[RPBE on rescaled r2SCAN geometries] HfN [Fm-3m], free-standing 2.99 nm thick (111) film, 23 atomic layers, both faces Hf-terminated (remark: a slightly lower magnetic state may exist): density of states at the Fermi level = 0.455 states/(eV atom)
[DFT (PBEsol)] amorphous Ru36Al54O10, melt-quenched (remark: its elements have begun to separate, so it may depend on the cell's size; a learned potential made the glass): density of states at the Fermi level = 0.46 states/(eV atom)
[RPBE on rescaled r2SCAN geometries] TaC [Fm-3m], free-standing [100] NW (diameter 0.62 nm), 12 atoms/cell, cell formula Ta6C6: density of states at the Fermi level = 0.555 states/(eV atom)
[r2SCAN on PBEsol geometries] Ta [Im-3m], randomly placed Mg atoms on Ta sites, 3.0 per 100 lattice sites: density of states at the Fermi level = 1.1 states/(eV atom)
[DFT (PBEsol)] amorphous-phase Ru36Al54C10, formed by rapid cooling of the melt (remark: some light atoms bonded to each other; not fully relaxed; a learned potential made the glass): density of states at the Fermi level = 0.35 states/(eV atom)
[LDA on PBEsol geometries] TiSi2 [Fddd], randomly distributed substitutional Pt on Ti sites, 2.9 defects per 100 lattice sites, i.e. 9% of the Ti sublattice: density of states at the Fermi level = 0.34 states/(eV atom)
[LDA on PBEsol geometries] ZrN [Fm-3m], randomly distributed substitutional Ru on Zr sites, 12.0 defects per 100 lattice sites, i.e. 24% of the Zr sublattice: density of states at the Fermi level = 0.27 states/(eV atom)
[LDA on PBEsol geometries] NiAl [Pm-3m], randomly placed Ta atoms on Al sites, 6.1 per 100 lattice sites, or 12% of the Al sites, begun with parallel moments: density of states at the Fermi level = 0.44 states/(eV atom)